DFT results

Formula; Symmetry; System; Theory; Remark; Isotropic hyperfine parameter a(⁶⁹Ga) [MHz]; ⁶⁹Ga anisotropic hyperfine parameter b (A∥ = a + 2b) [MHz]
wurtzite GaN; -; N_Ga center, charge -2, spin 1, about C1 symmetry, nucleus: Ga with 4 N at 1.93 to 1.96 Å, 5.55 Å from the atom with the most spin; HSE06; "the state is in doubt; the ground state is unsure; the isotropic part lacks core polarization"; 7.92; 0.56
beta-Ga2O3; C2/m; Ir_Ga center, charge +2, spin 1, on the Ga site with 6 O at a mean 2.00 Å, about Cs symmetry, nucleus: Ga with 4 O at 1.82 to 1.90 Å, 3.41 Å from the atom with the most spin, mean of 2 alike; PBEsol on HSE06 geometries; the isotropic part lacks core polarization; -6.95; 0.97